First-principles data

| crystal | symmetry | system | functional | remark | result |
|---|---|---|---|---|---|
| clean Rh(111) surface | - | surface Rh atom (bonded to 9 Rh, and to C of the adsorbate; 0.1 Å above the adsorbate-free surface's top heavy atom; one of 5 alike) beside intact adsorbed dicobalt hexacarbonyl tert-butylacetylene, surface coverage 1.01 nm⁻² | r2SCAN on r2SCAN+rVV10 geometries | partly dissociated, with a bond stretched by over 18%; at best metastable, as a reacted form is lower | ground-state Bader charge of Rh 0.03 e; Bader charge on Rh in the core-hole state, including the charge of the hole -0.08 e; CLS_max − CLS_min for Rh 3d5/2 over like atoms (initial state) 0.07 eV |
| TaB2 | P6/mmm, hexagonal | O at a vacancy trap on the B sublattice, O 1-fold coordinated to B, vacancy creation included, O from H2O precursor giving off H2, B removed to its elemental phase | RPBE on rescaled r2SCAN geometries | not checked against measurements; the real crystal is probably full of vacancies, unlike this ideal one | heat of solution without zero-point correction 3.15 eV; solution energy with zero-point vibrational energy (ZPVE) evaluated at the r2SCAN level 2.96 eV |
| 4H-SiC | P63mc | Ir on Si's site, 4H polytype, charge -1, spin 1, on the hexagonal site of Si, about Cs symmetry, nucleus: C with 4 Si at 1.87 to 1.89 Å, 4.77 Å from the atom with the most spin, mean of 2 alike | DD-PBE0 on HSE06 geometries | the ground state is unsure | carbon-13 contact hyperfine coupling 11.7 MHz; ¹³C anisotropic hyperfine parameter b (A∥ = a + 2b) 0.87 MHz; net unpaired spin inside the atomic Voronoi polyhedron 0.019 electrons |
| amorphous oxide with a metal composition of In:Ga:Zn = 4:1:1 | - | In atom (with a share of the trapped electrons; neighbours O at 2.06, 2.20, 2.25 and 2.38 Å; nearest metal In at 2.92 Å; 1.62 Å from the defect) at an O vacancy with one H 4.1 Å away (charge -1; as H on metal; the missing O was bonded to 3 In and 1 Ga; the metals nearest to the vacant site are In at 1.6 Å, In at 1.7 Å, In at 2.5 Å, In at 3.3 Å and In at 3.4 Å) | HSE06 on r2SCAN geometries | such values missed their lab check, which had only other elements; a learned potential made the glass; it may ionize in a larger cell; metals trap two of the electrons, and in HSE06 such forms are almost never as stable as charge +1 | ¹¹⁵In NMR quadrupolar coupling parameter C_Q -285 MHz; quadrupole asymmetry parameter η 0.36 |
| clean β-Si3N4(0001) slab | - | F atom (in F4Mo; bonded to Mo, and to Si of the surface) of reacted MoF6 (split into F3Mo (on N) and 3 × F (on Si)), surface coverage 0.67 nm⁻² | r2SCAN+rVV10 | the surface is metastable, as it has a lower form; other products may be lower | fluorine–molybdenum bond length 2.33 Å; F–Si(surf) bond length 1.67 Å; vertical distance above the highest heavy atom of the adsorbate-free surface 1.0 Å |
| reaction Si2H6* → SiH3SiH2* + H* on Si-terminated MnP-type RhSi(011) (axes b < a < c) precovered with 4.4 CH2CHCH2 per nm² | - | 1.58 nm² surface supercell | RPBE//rev-vdW-DF2 | the layer rearranges into a higher form than its reference, and a lower one may exist; the barrier may be too high, as the path starts above the reactants' lowest state; the saddle is mainly another motion than the bond's breaking | reverse barrier height, E_b,rev, from products at infinite separation on the surface 2.31 eV |
| bare Ir(111) | - | C atom (bonded to 3 H and Al; C-Al 1.94 Å) of intact adsorbed AlHMe2, coverage 0.98 per nm² | r2SCAN ΔSCF on r2SCAN+rVV10 geometries | its lab check passed, but had no case like this; at best metastable, as a reacted form is lower | C 1s BE (vs. E_F, one-point calibration to experiment) 283.23 eV |
| zinc-blende AlAs | F-43m | Be on Al's site next to O on As's site, in its lowest form at each charge | HSE06 | not checked against measurements | lowest eigenvalue of the elastic dipole tensor in charge state 0 (positive for lattice expansion) -19.1 eV; middle principal value of the elastic dipole tensor P_ij at q = 0 (positive = expands the crystal) -19.1 eV; largest eigenvalue of the defect force-dipole tensor at charge 0 (positive when the defect expands the lattice) -4.4 eV |